Calculations on the etch step (*N)SiCl3 + HF(g) → *NH + SiCl3F(g) (HF breaking the last Si-N back bond; once the site has reacted with 2 HCl) on Cl/NH-terminated β-Si3N4(0001) (6.0 Cl/nm², 6.0 NH/nm²) (1.50 nm² supercell) with transition-state theory on RPBE//r2SCAN+rVV10 (remark: r2SCAN+rVV10 missed its lab check on barriers; a higher saddle may lie on the way; includes the strain of a crowded layer) yield a log₁₀ of the barrier-crossing rate (s⁻¹ per free site) from the gas phase at 25 °C and 1 Torr of -13.9, a log₁₀ of the barrier-crossing rate (s⁻¹ per free site) from the gas phase at 250 °C and 1 Torr of -7.0 and a log₁₀ of the barrier-crossing rate (s⁻¹ per free site) from the gas phase at 600 °C and 1 Torr of -3.2.
With transition-state theory on HSE06-D3(BJ)//r2SCAN+rVV10, we obtain for the etch step (*Si)2(*SiH)SiI + I2(g) → (*Si)(*SiH)SiI2 + *SiI (I2 breaking the Si-Si back bond) on H-terminated Si(100)-(2×1) (one H per dimer atom) (1.18 nm² supercell) (remark: r2SCAN+rVV10 missed its lab check on barriers; a lower path may exist) a log₁₀ of the barrier-crossing rate (s⁻¹ per free site) from the gas phase at 25 °C and 1 Torr of -16.3, a log₁₀ of the barrier-crossing rate (s⁻¹ per free site) from the gas phase at 250 °C and 1 Torr of -8.6, a log₁₀ of the barrier-crossing rate (s⁻¹ per free site) from the gas phase at 600 °C and 1 Torr of -4.4, a log₁₀ of the surface reaction rate constant k (s⁻¹) from the adsorbed state at 25 °C of -15.0, a log₁₀ of the surface reaction rate constant k (s⁻¹) from the adsorbed state at 250 °C of -3.3 and a log₁₀ of the surface reaction rate constant k (s⁻¹) from the adsorbed state at 600 °C of 2.9.
Calculations on the reaction O-SnCl3* + NH3 → O-SnCl2(NH2)* + HCl (co-reactant's ligand exchange; following O-H* + SnCl4 → O-SnCl3* + HCl; the grafted Sn is bonded to one O of the surface) on hydroxylated α-cristobalite SiO2(101) (single silanols, 4.9 OH/nm²) (1.63 nm² surface cell) with transition-state theory on r2SCAN+rVV10 (remark: this method missed its lab check on barriers; a lower path may exist; the products lie above the transition state) yield a log10 of the barrier-crossing rate in s⁻¹ per vacant site from the gas phase at 400 °C and 1 Torr of 1.7, a log10 k for the surface reaction of the adsorbed reactant (k in s⁻¹, 100 °C) of -4.6, a log10 k for the surface reaction of the adsorbed reactant (k in s⁻¹, 200 °C) of -1.1, a log10 k for the surface reaction of the adsorbed reactant (k in s⁻¹, 300 °C) of 1.2 and a log10 k for the surface reaction of the adsorbed reactant (k in s⁻¹, 400 °C) of 2.8.
With transition-state theory on r2SCAN+rVV10, we obtain for the reaction GeH3SiH3(g) → GeH3* + SiH3* (dissociative adsorption) at the two atoms of one dimer (bare Ge and bare Ge) on otherwise H-covered Ge(001)-2×1 (2.56 nm² cell) (remark: this method missed its lab check on barriers) a log10 r (r in s⁻¹ per free site), from the gas phase at 1 Torr and 300 °C of 0.7, a log10 r (r in s⁻¹ per free site), from the gas phase at 1 Torr and 400 °C of 0.8, a log10 r (r in s⁻¹ per free site), from the gas phase at 1 Torr and 500 °C of 0.9, a log10 k (s⁻¹) for barrier crossing from the adsorbed state, 300 °C of 7.6, a log10 k (s⁻¹) for barrier crossing from the adsorbed state, 400 °C of 8.3 and a log10 k (s⁻¹) for barrier crossing from the adsorbed state, 500 °C of 8.8.
Calculations on the etch step H2O2(g) → H2O (near the surface, with no covalent bond to it) + O (on the site's neighbour Si and a further Si), with the surface's Si-Si parted (the first reaction of H2O2 near the Ge-Si back bond of (*Ge)(*Si)(*SiH)GeH) on (2×1)-reconstructed Si0.5Ge0.5(100) surface with each dimer atom terminated by one hydrogen atom (near the site: one Si that starts bonded to Si at 2.34, Si at 2.36, Si at 2.39 and Ge at 2.40 Å, 1.22 nm² cell) with transition-state theory on HSE06-D3(BJ)//r2SCAN+rVV10 (remark: r2SCAN+rVV10 missed its lab check on barriers; another bond may react more easily; one random arrangement of the alloy) yield a log₁₀ of the barrier-crossing rate (s⁻¹ per free site) from the gas phase at 25 °C and 1 Torr of -12.7, a log₁₀ of the barrier-crossing rate (s⁻¹ per free site) from the gas phase at 250 °C and 1 Torr of -6.3, a log₁₀ of the barrier-crossing rate (s⁻¹ per free site) from the gas phase at 600 °C and 1 Torr of -2.7, a log₁₀ of the surface reaction rate constant k (s⁻¹) from the adsorbed state at 25 °C of -6.7, a log₁₀ of the surface reaction rate constant k (s⁻¹) from the adsorbed state at 250 °C of 1.2 and a log₁₀ of the surface reaction rate constant k (s⁻¹) from the adsorbed state at 600 °C of 5.5.